Calculated properties

Re on W's site beside O on Se's site in free-standing monolayer 2H-WSe2 by rev-vdW-DF2 (remark: such values missed their lab check) => (+1/0) charge transition level above the VBM 0.88 eV, (+1/0) charge transition level below the CBM 0.72 eV, ε(+1/0) vs. vacuum -4.43 eV, (0/-1) charge transition level above the VBM 1.64 eV, (0/-1) charge transition level below the CBM -0.04 eV, ε(0/-1) vs. vacuum -3.68 eV
1T-HfS2 (P-3m1), Si on Hf's site by r2SCAN+rVV10 with HSE06 band edges (remark: a charge may not be stable) => (+2/0) charge transition level above the VBM 0.09 eV, (+2/0) charge transition level below the CBM 1.77 eV, (0/-1) charge transition level above the VBM 1.56 eV, (0/-1) charge transition level below the CBM 0.29 eV, (-1/-2) charge transition level above the VBM 1.73 eV, (-1/-2) charge transition level below the CBM 0.12 eV
diamond-cubic germanium (Fd$\bar{3}$m, No. 227), V$_{Ge}$, spin magnetic moments of 1 and 0 μB in charge states -3 and -4, respectively by HSE => (-3/-4) charge transition level above the VBM 0.73 eV, (-3/-4) charge transition level below the CBM 0.06 eV
InGaZnO4 (P2/m), N on O's site next to interstitial F, with its cations ordered, in its lowest form at each charge by HSE (remark: the pair may not be bound; its two charges lie on unlike sites or axes; not checked against measurements) => (-1/-2) charge transition level above the VBM 2.54 eV, pressure derivative of the (-1/-2) level position above the valence-band maximum -2 meV/GPa, pressure coefficient of the (-1/-2) transition level relative to the conduction band, as depth below the CBM 25 meV/GPa
isolated Sn adatom on an unsupported hBN monolayer by r2SCAN+rVV10 (remark: such values missed their lab check) => (+2/+1) charge transition level above the VBM -1.75 eV, ε(+2/+1) vs. vacuum -7.80 eV, (+1/0) charge transition level above the VBM 0.77 eV, ε(+1/0) vs. vacuum -5.28 eV, (0/-1) charge transition level above the VBM 4.32 eV, ε(0/-1) vs. vacuum -1.72 eV
aluminum interstitial in amorphous AlN, averaged over the lowest-energy site in each cell by r2SCAN+rVV10 on r2SCAN geometries (remark: not checked against measurements; a learned potential made the glass; charge or spin leaves the guest in some cells; an electronic state is unsure) => (+1/0) charge transition level above the VBM 2.26 eV
4H-carborundum, B$_{Si}$, at the h site of Si, total magnetic moment 1 μ_B for q = 0 and 0 μ_B for q = -1 by HISS (remark: this method missed its lab check) => (0/-1) charge transition level above the VBM 0.67 eV, (0/-1) charge transition level below the CBM 3.01 eV [measured: SiC (4H, P63mc): defect level above the valence band = 650 meV, or 0.65 eV (for B, acceptor, cubic site), defect level above the valence band = 285 meV (for B, shallow acceptor)]
zinc-blende CdS (F-43m), Ge on Cd's site by HSE => (+2/0) charge transition level above the VBM 1.50 eV, (+2/0) charge transition level below the CBM 0.61 eV
zinc-blende AlP (F-43m), F on P's site by HSE => (+2/0) charge transition level above the VBM 1.18 eV, (+2/0) charge transition level below the CBM 1.10 eV
diamond cubic Si (Fd-3m), Tc on Si's site, in its lowest form at each charge by r²SCAN => (0/-1) charge transition level above the VBM 0.19 eV, pressure derivative of the (0/-1) level position above the valence-band maximum -10 meV/GPa, pressure coefficient of the (0/-1) transition level relative to the conduction band, as depth below the CBM -7 meV/GPa [measured: Si (Fd-3m): defect level below the conduction band = 0.07 eV (for Tc, acceptor)]
wurtzite beryllium monoxide (P6$_3$mc, No. 186), Li$_{Be}$ by r2SCAN with HSE06 band edges + a polaron self-interaction correction (remark: the host's gap may be too narrow; this method missed its lab check) => (0/-1) charge transition level above the VBM 1.85 eV, (0/-1) charge transition level below the CBM 7.71 eV
α-tellurium(IV) oxide (P4$_1$2$_1$2, No. 92), P$_{O}$ by HSE (remark: an unsure finite-size correction; the host's gap may be too narrow; not checked against measurements) => (+5/+4) charge transition level above the VBM 2.12 eV, (+5/+4) charge transition level below the CBM 2.09 eV